{"compound": "orthorhombic BaCa2MgSe4 (barium calcium magnesium selenide)", "space_group": "Cmcm, No. 63", "system": "Se-site As (next to 4 Ca), site fraction 1/16", "method": "HSE06", "lattice parameter a [Å]": 4.289, "b [Å]": 14.44, "unit-cell parameter c [Å]": 14.72, "mean dopant-site bond length (CN = 4) [Å]": 2.954, "ΔV_atom/V_atom [%]": 0.668}
{"compound": "hexagonal Zr5CSb3", "space_group": "P63/mcm, No. 193", "system": "Zr-site Na (17-fold site), site fraction 1/20", "method": "PET-MAD-S 1.6 (machine-learned potential)", "substitutional energy [eV]": 1.90}
{"compound": "cubic intermetallic Nb3Rh", "space_group": "Pm-3n, No. 223", "system": "Nb-site Zr, site fraction 1/24", "method": "GGA-PBEsol", "substitutional energy [eV]": -0.07}
{"compound": "Pd3Au4Bi", "space_group": "I4/mmm", "method": "r²SCAN", "lattice parameter a [Å]": 4.108, "unit-cell parameter c [Å]": 16.80}
{"compound": "orthorhombic intermetallic Au4CuGa", "space_group": "Cmmm, No. 65", "method": "GGA-PBEsol", "DOS within ~0.2 eV of E_F [states/eV per atom]": 0.304}
{"compound": "intermetallic NbMnCoGa", "system": "(110) film, around 10 angstroms thick, outermost cobalt swapped out for rhodium", "method": "GGA-PBEsol", "mean NN distance [Å]": 2.522, "z_max − z_min of the atomic positions [Å]": 8.772, "substituent–host nearest-neighbor distance in the film [Å]": 2.545}
{"compound": "orthorhombic Ag2GeS2Se", "space_group": "Cmc21, No. 36", "method": "r²SCAN", "V/N [A^3/atom]": 23.5}
{"compound": "trigonal Zr3TaC2 (zirconium tantalum carbide)", "space_group": "P-3m1, No. 164", "method": "r²SCAN+SOC", "V/N [A^3/atom]": 16.3}